According to LAK on r2SCAN geometries, substitutionally Ta-doped Zn2SnO4 (P4122) (12.5% of Zn sites, 3.1×10²¹ cm⁻³) (periodic neutral impurity centers of point group 1, first coordination shell of 6 O, pristine r2SCAN lattice vectors, non-SOC calculation) (remark: not checked against measurements; its carriers are neither clearly free nor bound) has a theoretical mean position of the lowest impurity band in the majority spin channel within the gap above E_VBM of 0.21 eV, a theoretical low-energy edge of the first majority-channel impurity band in the forbidden gap, referenced to the valence band edge of 0.07 eV, a theoretical upper band edge of the lowest majority-channel dopant band within the bandgap, referenced to the VBM of 0.33 eV, an occupation of the lowest in-gap majority-spin impurity band of 100 %, a percentage of the lowest majority-spin impurity band in the gap residing on Ta of 1 % and a share of the lowest majority-spin impurity band in the gap residing on Ta's neighboring atoms of 9 %.